First-principles data

1. TaNb₂Si₂ (space group P4/mbm), neutral missing Si atom, 30-atom cell, from the pure elements: r²SCAN+D3(BJ)+SOC formation energy 2.28 eV
2. NiTcBr₆ (space group P3̄1m), neutral native Br interstitial, 24-atom cell, from the pure elements: MACE-MPA-0 (machine-learned potential) (remark: doubtful: it includes the strain energy of another functional's geometry) formation energy 1.65 eV